1. K2ZnSi2O6 (C222_1): DFT-r2SCAN heat of formation -2.58 eV per atom
2. Nb4BeAs (P4/mcc): DFT-r2SCAN heat of formation -0.37 eV per atom